Simulation summary

crystal & space group & system & experimental value & method & remark & result \\
\hline
monoclinic Zr$_2$N$_2$O & Cc & - & - & revTPSS & - & computed band gap 2.10 eV \\
α-Al & - & - & shear modulus 25 GPa (approximate), Young's modulus 68.9 GPa (fcc), C11 107 GPa (single crystal, 300 K), C12 61.3 GPa (fcc), C44 28.5 GPa (cubic, single crystal, 298 K), Poisson's ratio 0.33 (fcc) & EAM (force field) & - & shear modulus (Hill average) 25.67 GPa; Young's modulus (Hill average) 69.12 GPa; elastic constant C11 104.7 GPa; elastic constant C12 59.98 GPa; elastic constant C44 28.17 GPa; Poisson's ratio (Hill average) 0.346 \\
trigonal ordered Si$_{2.5}$Ge$_{0.5}$C$_2$ & P3m1 & - & - & PBEsol & - & lowest optical phonon at the zone centre (negative if imaginary) 33.62 cm⁻¹ \\
GeGa2Te4 & I-4m2 & - & - & PBE & - & density of states within about 0.2 eV of the Fermi level 0.570 states/eV per atom \\
Ti4CrAlN2 & P-6m2 & +0.5% uniaxial strain along [0001] & - & WC & - & density of states within about 0.2 eV of the Fermi level 0.645 states/eV per atom; spin polarisation near the Fermi level 0.82 %; largest spin moment on one atom 2.459 μB \\
trigonal YIn$_2$N$_3$ & P$\bar{3}$m1 & - & - & PBEsol & doubtful & hole mass (harmonic mean over directions) 0.670 m_e \\
orthorhombic ordered Sn$_{0.25}$Si$_{0.75}$O$_2$ & Immm & (001) plane strained biaxially by -3% & - & PBE & - & longest distance from O to its first shell of neighbours 2.026 Å; strain normal to the (001) plane 0.936 % \\
orthorhombic MgSiAs$_2$O$_8$ & Amm2 & +2% uniaxial deformation along [010], cell otherwise fixed & - & r²SCAN & - & computed band gap 2.76 eV \\
orthorhombic FeB & Pnma & +2.4% strain applied along the [010] axis & unstrained FeB (FeB type, Pnma): saturation moment per atom 0.56 μB (bulk magnetic measurements) & WC & - & net moment 0.54 μB/atom \\
hexagonal VCrN$_2$ & P6$_3$/mmc & - & - & PET-OMat-S (machine-learned potential) & - & elastic constant C44 244.5 GPa; Poisson's ratio (Hill average) 0.185; longitudinal speed of sound in a polycrystal 9.888 km/s; transverse speed of sound in a polycrystal 6.146 km/s; elastic Debye temperature 992.2 K \\
orthorhombic Ag$_2$CuSn & Pmm2 & - & - & PET-OMAD-S (machine-learned potential) & - & shear modulus (Hill average) 32.43 GPa; Young's modulus (Hill average) 87.93 GPa; Poisson's ratio (Hill average) 0.356; longitudinal speed of sound in a polycrystal 3.832 km/s; transverse speed of sound in a polycrystal 1.813 km/s; elastic Debye temperature 237.4 K \\
Cr$_3$Se$_4$ & - & atomically thin sheet, uniaxial strain ε$_{xx}$ = +2%, x ∥ shortest lattice vector & - & PBEsol & - & work function 5.16 eV \\
hexagonal Hf$_5$ZrN$_6$ & P$\bar{6}$m2 & - & - & PET-MAD-S 1.6 (machine-learned potential) & - & volume 11.6 Å³/atom \\
WRu & R-3m & - & - & PBEsol & - & density of states within about 0.2 eV of the Fermi level 0.933 states/eV per atom; mean Fermi velocity 5.621 10⁵ m/s \\
α-quartz BeF2 & P3121 & +2.25% shear strain between [11-20] and [0001] & - & HSE06@PBE & - & computed band gap 10.41 eV \\
TaSbO5 & Pmma & - & - & PBEsol & - & lattice constant a 3.892 Å; lattice constant b 3.833 Å; lattice constant c 12.88 Å; density 6.615 g/cm³; mean distance to the nearest neighbour 1.936 Å \\